First-principles data

- orthorhombic RuGa₂(111) grown on trigonal BaMg₂Sb₂(10-11), coincidence cell 2: r2SCAN+rVV10 work of separation 1.25 J/m², shortest distance across 2.68 Å, interface dipole 1.28 eV
- face-centered cubic Au(111) grown on rhombohedral BiAlO₃(11-20): r2SCAN+rVV10 shortest distance across 2.26 Å
- rhombohedral V₃Mo₃Ge₂ (R32): r2SCAN+rVV10 volume 14.0 Å³/atom
- CsSO2F (P21/m): r2SCAN+rVV10 net magnetic moment 0.00 μB/atom
- SiC(110) [F-43m]/monoclinic ZrS₃(001) junction: r2SCAN+rVV10 with HSE06 band edges valence offset (film less substrate) -0.551 eV, conduction offset (film less substrate) -0.294 eV
- Mn2FeAl3 (P4/mmm): r²SCAN bulk modulus 119 GPa
- orthorhombic KO(110)/orthorhombic PrScO₃(100) junction, coincidence cell 2: r2SCAN+rVV10 with HSE06 band edges (remark: 4f levels left out) valence offset (film less substrate) 1.19 eV, conduction offset (film less substrate) -0.642 eV
- R-3m PtTe(0001) on F-43m GaAs(111)B: r2SCAN+rVV10 (remark: this method failed a lab check: work of separation) work of separation 0.449 J/m²
- tetragonal BaIrGa₆ (P4/mmm), (112) surface plane: r²SCAN surface energy 0.99 J/m2
- Ni-doped Al at 400 K: r²SCAN free energy of segregation to grain boundaries -0.626 eV, segregation energy at the deepest site -0.988 eV, volume added per dissolved atom -9.05 Å³
- tetragonal NaMgAs(001) grown on trigonal Te(10-10), coincidence cell 2: r2SCAN+rVV10 work of separation 0.382 J/m², shortest distance across 2.79 Å, interface dipole -1.53 eV
- fcc Ni(100) grown on cubic GaP(100): r2SCAN+rVV10 (remark: this method failed a lab check: work of separation) work of separation 3.73 J/m²
- trigonal CaCd₂As₂(10-11)/anti-K2NiF4-type Ca₄P₂O(101) junction: r2SCAN+rVV10 with HSE06 band edges valence offset (film less substrate) 0.841 eV, conduction offset (film less substrate) -0.289 eV
- In₀.₀₆₂₅Al₀.₅₆₂₅Ga₀.₃₇₅N/InₓAl₁₋ₓN (x = 0.125), (0001) orientation, at the in-plane lattice constant of AlN: HSE06 + spin-orbit coupling (remark: this method failed a lab check: barrier for holes) hole barrier from the first layer into the second 0.295 eV
- C2/m As2Te3(001) on R-3m Sb2Te3(0001): r2SCAN+rVV10 work of separation 0.312 J/m², shortest distance across 3.34 Å, interface dipole 0.0552 eV
- Pm-3m MgAg(100) on Pnma SrY2O4(001): r2SCAN+rVV10 (remark: this method failed a lab check: work of separation) work of separation 1.24 J/m²
- TaB₂ contact on GaSb(001): r²SCAN interface energy 1.38 J/m²
- tetragonal Cr₅B₃(001) grown on orthorhombic ScGe(010): r2SCAN+rVV10 work of separation 4.07 J/m², shortest distance across 2.48 Å, contact potential 1.51 eV
- I41/a BaMoO4(001) on F-43m GaAs(100): r2SCAN+rVV10 with HSE06 band edges valence offset (film less substrate) -4.63 eV, conduction offset (film less substrate) -0.411 eV
- face-centered cubic Au(110)/trigonal SiO₂(01-11) contact: r2SCAN+rVV10 with HSE06 band edges (remark: this method failed a lab check: a barrier's change between two metals on one substrate) electron barrier 4.31 eV, hole barrier 3.56 eV; vs observed: Au on SiO2 (amorphous): Schottky barrier for electrons = 4.1 eV (film, metal Fermi level to SiO2 conduction band edge, MOS structure)
- hexagonal Co(0001) grown on hexagonal MoP(10-11): r2SCAN+rVV10 work of separation 4.08 J/m², shortest distance across 2.31 Å, contact potential 0.741 eV
- MoC(10−10) covered by Na(110): r2SCAN+rVV10 work of separation 1.67 J/m², work of adhesion (at most twice the metal's surface energy) 0.526 J/m², contact angle 0 degrees, spacing 2.14 Å
- hexagonal CaIn₂P₂(0001)/cubic InP(111)B junction, coincidence cell 2: r2SCAN+rVV10 with HSE06 band edges valence offset (film less substrate) 0.588 eV, conduction offset (film less substrate) 0.347 eV
- rhombohedral KErS₂(10-14) grown on tetragonal BaTiO₃(210): r2SCAN+rVV10 work of separation 1.47 J/m², shortest distance across 2.23 Å, interface dipole -0.0485 eV
- cubic ZnSe(110) grown on tetragonal BiOCl(001), coincidence cell 2: r2SCAN+rVV10 work of separation 0.253 J/m², shortest distance across 2.85 Å, interface dipole 0.343 eV
- tetragonal Zr₃GeO₈(001)/monoclinic BiVO₄(010) junction: r2SCAN+rVV10 with HSE06 band edges valence offset (film less substrate) -0.911 eV, conduction offset (film less substrate) 1.67 eV
- CdSe/CdₓMg₁₋ₓSe (x = 0.125), (110) orientation, at the in-plane lattice constant of Hg₀.₅₆₂₅Mg₀.₄₃₇₅Se: HSE06 + spin-orbit coupling electron barrier from the first layer into the second 0.968 eV, hole barrier from the first layer into the second 0.626 eV, computed first layer's gap 1.38 eV, computed second layer's gap 2.97 eV
- bct In(101) grown on tetragonal TiAl(101): r2SCAN+rVV10 work of separation 2.09 J/m², shortest distance across 2.73 Å, contact potential -0.423 eV
- face-centered cubic Ag(110) grown on monoclinic Sc₂Si₂O₇(010): r2SCAN+rVV10 shortest distance across 2.34 Å, interface dipole 0.818 eV
- hexagonal Mg(0001) grown on rhombohedral BaTiF₆(11-20): r2SCAN+rVV10 shortest distance across 1.97 Å, interface dipole -0.710 eV
- InₓGa₁₋ₓSb (x = 0.3125)/InₓAl₁₋ₓSb (x = 0.1875), (001) orientation, at the in-plane lattice constant of GaSb: HSE06 + spin-orbit coupling electron barrier from the first layer into the second 0.552 eV, hole barrier from the first layer into the second 0.404 eV, computed first layer's gap 0.351 eV, computed second layer's gap 1.31 eV
- rhombohedral RbLaO₂(10-14) grown on tetragonal CuInS₂(110): r2SCAN+rVV10 work of separation 0.705 J/m², shortest distance across 2.04 Å, interface dipole -1.89 eV